DFT results

We ran rev-vdW-DF2 on O(ads) on Ir(111) carrying 1.9 preadsorbed hfac ligands per square nanometre (1.61 nm² cell, hfac: hexafluoroacetylacetonate) and found that its d$_{min}$(O–Ir), adsorbate O to surface Ir is 2.05 Å.